First-principles data

crystal	space group	functional	result
pyrite-type MgSe2	-	HSE06	calculated minimum direct energy gap 2.83 eV; calculated Eg^SOC 2.62 eV
Mn3H4As2O8	P-3, #147	r²SCAN+U+rVV10	crystallographic density Dx 3.63 g/cm³; energy relative to competing phases -2 meV atom⁻¹
CoGaAl2O6	P2/c, #13	r²SCAN	E_f -2.48 eV atom⁻¹
η-AuSn4(111) surface	Ccce, #68	r²SCAN	E_vac − EF 4.22 eV
CsLiTiAs2	I-4m2, #119	r²SCAN+rVV10	net magnetic moment μ 0.00 μB/atom
ordered W1.5Mo1.5Al	R32, #155	r²SCAN	net magnetic moment μ 0.00 μB/atom
NaTa6C6	I4/mmm, #139	r²SCAN	bulk modulus K 183 GPa
Li2Ni3Al2	I4/mmm	r²SCAN	G 35.5 GPa; Young's modulus of elasticity 85.2 GPa
Al2Si2O7	P21/c, #14	r²SCAN	G 88 GPa; Young's modulus of elasticity 221 GPa
Ba2AgBiTe	P63/mmc, #194	r²SCAN+rVV10	net magnetic moment μ 0.00 μB/atom
Cs2Zr6Te9	P-62m, #189	rev-vdW-DF2	volume 31.3 Å^3/atom
La2HfN3	P-3m1	r²SCAN	E_f -1.63 eV atom⁻¹